Calculated properties

crystal	case	method	remark	result
C on Si's site near the interface of nitrided SiO2 on the polar faces of 4H-SiC	1.1 Å into the 4H-SiC from interface 2, the C face, (000-1), of 4H-SiC against nitrided SiO2, at a site bonded to 2 C + 2 N, Fermi level at the VBM of 4H-SiC, against graphite and Si	HISS	one site in one model; includes a wider rearrangement of the stack; not checked against measurements	formation energy (charge 0) 5.64 eV
SiH3 adsorbed on Si-terminated PtSi(011) (axes b < a < c) precovered with 3.8 CH2CHCH2 per nm²	1.58 nm² surface supercell	r²SCAN+rVV10//rev-vdW-DF2	the same calculation in rev-vdW-DF2 missed its lab check on clean surfaces	formation energy (against SiH4(g) and H2(g)) -0.51 eV; change in adsorption energy from the clean surface (positive if weaker) 0.54 eV
Al vacancy near the Si3N4/Al0.25Ga0.75N interface, polar faces of Al0.25Ga0.75N	5.8 Å into the Al0.25Ga0.75N from interface 1, the metal face, (0001), of Al0.25Ga0.75N against Si3N4, at a site bonded to 4 N, Fermi level at the VBM of Al0.25Ga0.75N, against fcc Al	HISS	one site in one model; the defect moves or rebonds away from this site; a hybrid's energy for a metal is a doubtful reference; not checked against measurements	formation energy (charge +4) 5.82 eV; formation energy (charge +3) 6.35 eV; formation energy (charge +2) 8.05 eV
atomic carbon adsorbed on the Si-terminated (10-12) surface of NbSi2 with 11.7 preadsorbed oxygen atoms per nm²	1.53 nm² surface supercell	r²SCAN+rVV10//rev-vdW-DF2	the same calculation in rev-vdW-DF2 missed its lab check on clean surfaces; the surface itself rearranges; the layer has a lower arrangement that the search missed; may include a further rebuilding of the surface	formation energy (against CH4(g) and H2(g)) 2.10 eV; change in adsorption energy from the clean surface (positive if weaker) 0.09 eV